Simulation summary

We ran r2SCAN on CuGaF6 [R-3] and found that its n(Cu 3d) per atom summed over filled states is 8.6, its normalized first moment of the occupied Cu 3d projected density of states about the VBM is -3.05 eV, its n(Ga 4s) per atom summed over filled states is 0.4, its normalized first moment of the occupied Ga 4s projected density of states about the VBM is -5.51 eV, its n(Ga 4p) per atom summed over filled states is 0.5 and its normalized first moment of the occupied Ga 4p projected density of states about the VBM is -3.21 eV. When rhombohedral SrNiTi(PO4)3 [#146] is calculated with r²SCAN+U, the n(Ni 3d) per atom summed over filled states is 8.1, the normalized first moment of the occupied Ni 3d projected density of states about the VBM is -2.72 eV, the n(Ti 3d) per atom summed over filled states is 1.9, the normalized first moment of the occupied Ti 3d projected density of states about the VBM is -4.32 eV, the n(P 3p) per atom summed over filled states is 1.0 and the normalized first moment of the occupied P 3p projected density of states about the VBM is -5.29 eV. We ran r2SCAN on monoclinic Gd4N2Se3 [#12] and found that its n(Se 4p) per atom summed over filled states is 4.7 and its normalized first moment of the occupied Se 4p projected density of states about the VBM is -2.12 eV. When Pb2Cu(PO4)2 [C2/m] is calculated with r²SCAN+U, the n(P 3p) per atom summed over filled states is 1.0, the normalized first moment of the occupied P 3p projected density of states about the VBM is -5.04 eV, the n(O 2p) per atom summed over filled states is 5.0 and the normalized first moment of the occupied O 2p projected density of states about the VBM is -2.81 eV. When orthorhombic YSc3Ga2 [#26] is calculated with r2SCAN, the n(Ga 4p) per atom summed over filled states is 2.9 and the centroid of the occupied Ga 4p PDOS (EF = 0) is -1.51 eV. We ran r2SCAN on orthorhombic PdPtZn6 [#69] and found that its n(Pd 4d) per atom summed over filled states is 9.6, its centroid of the occupied Pd 4d PDOS (EF = 0) is -3.45 eV, its n(Pt 5d) per atom summed over filled states is 9.4, its centroid of the occupied Pt 5d PDOS (EF = 0) is -3.61 eV, its n(Zn 3d) per atom summed over filled states is 10 and its centroid of the occupied Zn 3d PDOS (EF = 0) is -7.77 eV. When rhombohedral Fe3Co5 [#166] is calculated with r2SCAN, the n(Fe 3d) per atom summed over filled states is 6.7, the centroid of the occupied Fe 3d PDOS (EF = 0) is -3.41 eV, the n(Co 3d) per atom summed over filled states is 7.7 and the centroid of the occupied Co 3d PDOS (EF = 0) is -3.11 eV. We ran r2SCAN on Mg2Ir12Si7 [P-6] and found that its n(Ir 5d) per atom summed over filled states is 8.1, its centroid of the occupied Ir 5d PDOS (EF = 0) is -3.45 eV, its n(Si 3p) per atom summed over filled states is 2.9 and its centroid of the occupied Si 3p PDOS (EF = 0) is -5.03 eV. We ran r2SCAN on Tm3Ru4Ge13 [Pm-3n] and found that its n(Tm 5d) per atom summed over filled states is 2.1, its centroid of the occupied Tm 5d PDOS (EF = 0) is -3.19 eV, its n(Ru 4d) per atom summed over filled states is 7.5, its centroid of the occupied Ru 4d PDOS (EF = 0) is -2.67 eV, its n(Ge 4s) per atom summed over filled states is 1.4 and its centroid of the occupied Ge 4s PDOS (EF = 0) is -8.41 eV. When tetragonal HfGa2Al [#119] is calculated with r2SCAN, the n(Hf 5d) per atom summed over filled states is 3.4, the centroid of the occupied Hf 5d PDOS (EF = 0) is -2.25 eV, the n(Ga 4s) per atom summed over filled states is 1.0, the centroid of the occupied Ga 4s PDOS (EF = 0) is -6.29 eV, the n(Ga 4p) per atom summed over filled states is 2.1 and the centroid of the occupied Ga 4p PDOS (EF = 0) is -3.50 eV. When chalcopyrite zinc tin arsenide [#122] is calculated with r²SCAN+rVV10, the n(Zn 3d) per atom summed over filled states is 10, the normalized first moment of the occupied Zn 3d projected density of states about the VBM is -7.03 eV, the n(Sn 5s) per atom summed over filled states is 1.3, the normalized first moment of the occupied Sn 5s projected density of states about the VBM is -8.15 eV, the n(Sn 5p) per atom summed over filled states is 2.2 and the n(As 4s) per atom summed over filled states is 1.7. When Hf3Ti4Bi2 [C2/m] is calculated with r2SCAN, the n(Hf 5d) per atom summed over filled states is 3.2, the centroid of the occupied Hf 5d PDOS (EF = 0) is -1.73 eV, the n(Ti 3d) per atom summed over filled states is 2.9, the centroid of the occupied Ti 3d PDOS (EF = 0) is -1.28 eV, the n(Bi 6s) per atom summed over filled states is 1.6 and the centroid of the occupied Bi 6s PDOS (EF = 0) is -12.00 eV. When Y3MgRuIr2Zn2 [Amm2] is calculated with r2SCAN, the n(Y 4d) per atom summed over filled states is 2.2, the centroid of the occupied Y 4d PDOS (EF = 0) is -2.62 eV, the n(Ru 4d) per atom summed over filled states is 8.0, the centroid of the occupied Ru 4d PDOS (EF = 0) is -1.69 eV, the n(Ir 5d) per atom summed over filled states is 8.3 and the centroid of the occupied Ir 5d PDOS (EF = 0) is -2.40 eV. When orthorhombic La2CuScSe5 [#36] is calculated with r2SCAN, the n(Se 4p) per atom summed over filled states is 4.7 and the normalized first moment of the occupied Se 4p projected density of states about the VBM is -3.07 eV. We ran r2SCAN on hexagonal ScIrZn [#189] and found that its n(Sc 3d) per atom summed over filled states is 2.0, its centroid of the occupied Sc 3d PDOS (EF = 0) is -2.59 eV, its n(Ir 5d) per atom summed over filled states is 8.3, its centroid of the occupied Ir 5d PDOS (EF = 0) is -2.78 eV, its n(Zn 3d) per atom summed over filled states is 9.9 and its centroid of the occupied Zn 3d PDOS (EF = 0) is -7.43 eV. We ran r2SCAN on Na3La2US6 [C2/m] and found that its n(La 5d) per atom summed over filled states is 1.7, its n(La 4f) per atom summed over filled states is 0.2, its normalized first moment of the occupied La 4f projected density of states about the VBM is -2.98 eV, its n(U 6d) per atom summed over filled states is 1.9, its n(U 5f) per atom summed over filled states is 3.1 and its normalized first moment of the occupied U 5f projected density of states about the VBM is -0.30 eV. When EuTiF6 [Fm-3m] is calculated with r2SCAN, the n(F 2p) per atom summed over filled states is 5.5 and the normalized first moment of the occupied F 2p projected density of states about the VBM is -6.55 eV. When tetragonal HfZrIr4Zn2 [#123] is calculated with r2SCAN, the n(Hf 5d) per atom summed over filled states is 3.1, the centroid of the occupied Hf 5d PDOS (EF = 0) is -3.82 eV, the n(Zr 4d) per atom summed over filled states is 3.1, the centroid of the occupied Zr 4d PDOS (EF = 0) is -3.72 eV, the n(Ir 5d) per atom summed over filled states is 8.1 and the centroid of the occupied Ir 5d PDOS (EF = 0) is -3.34 eV. We ran r²SCAN+rVV10 on C4H9NOS2 [P-1] and found that its n(C 2p) per atom summed over filled states is 2.9, its normalized first moment of the occupied C 2p projected density of states about the VBM is -5.43 eV, its n(H 1s) per atom summed over filled states is 0.6, its normalized first moment of the occupied H 1s projected density of states about the VBM is -5.59 eV, its n(O 2p) per atom summed over filled states is 4.5 and its normalized first moment of the occupied O 2p projected density of states about the VBM is -4.03 eV. We ran r²SCAN+rVV10 on monoclinic Ba3La4Te8 [#12] and found that its n(Ba 5p) per atom summed over filled states is 6.0, its centroid of the occupied Ba 5p PDOS (EF = 0) is -14.22 eV, its n(La 5d) per atom summed over filled states is 2.0, its n(La 4f) per atom summed over filled states is 0.2, its centroid of the occupied La 4f PDOS (EF = 0) is -2.53 eV and its n(Te 5s) per atom summed over filled states is 1.7. We ran r2SCAN on hexagonal Ba2In6Ga3 [#189] and found that its n(Ba 5p) per atom summed over filled states is 5.9, its centroid of the occupied Ba 5p PDOS (EF = 0) is -14.22 eV, its n(In 5s) per atom summed over filled states is 1.2, its centroid of the occupied In 5s PDOS (EF = 0) is -5.63 eV, its n(In 5p) per atom summed over filled states is 2.0 and its centroid of the occupied In 5p PDOS (EF = 0) is -3.33 eV. We ran r2SCAN on hexagonal LaZnGa [#194] and found that its n(La 5d) per atom summed over filled states is 2.2, its centroid of the occupied La 5d PDOS (EF = 0) is -1.99 eV, its n(La 4f) per atom summed over filled states is 0.1, its centroid of the occupied La 4f PDOS (EF = 0) is -1.33 eV, its n(Zn 3d) per atom summed over filled states is 9.9 and its centroid of the occupied Zn 3d PDOS (EF = 0) is -7.38 eV. We ran r²SCAN+rVV10 on monoclinic C8H20Cl4N2Pb [#14] and found that its n(Pb 6p) per atom summed over filled states is 1.0, its normalized first moment of the occupied Pb 6p projected density of states about the VBM is -2.95 eV, its n(C 2p) per atom summed over filled states is 3.0, its normalized first moment of the occupied C 2p projected density of states about the VBM is -4.69 eV, its n(Cl 3p) per atom summed over filled states is 5.6 and its normalized first moment of the occupied Cl 3p projected density of states about the VBM is -1.97 eV. When monoclinic Hf3Zr2Sb2 [#12] is calculated with r2SCAN, the n(Sb 5p) per atom summed over filled states is 3.6 and the centroid of the occupied Sb 5p PDOS (EF = 0) is -3.74 eV.